Y₂CN₂O₂ in P-3m1 | PBEsol (remark: without LO-TO splitting) | highest zone-center phonon: 2135 cm-1